{"compound": "Y2Cu3Ga2", "space_group": "C2/m", "method": "DFT-r2SCAN", "mean distance from Ga to its 5 nearest neighbours [Å]": 2.604}